Simulation summary

Task: estimate the PBEsol on HSE06 geometries result for the P_{N}–Nᵢ center in wurtzite GaN [P6₃mc] (0 charge state, S = 1/2, symmetry close to Cs).
Answer: net spin on all the Ga atoms 0.10 electrons, net spin on all the N atoms 0.36 electrons and net spin on all the P atoms 0.54 electrons

Q: What does r2SCAN on HSE06 geometries give for the Mg_{Ga}–Gaᵢ center in monoclinic Ga₂O₃ (net charge +1, electron spin 1/2, host Ga site with 6 bonds to O averaging 2.00 Å, symmetry close to C1) (remark: this charge is never the stable one)?
A: The net spin on all the Ga atoms is 0.50 electrons, the net spin on all the Mg atoms is 0.00 electrons and the net spin on all the O atoms is 0.50 electrons.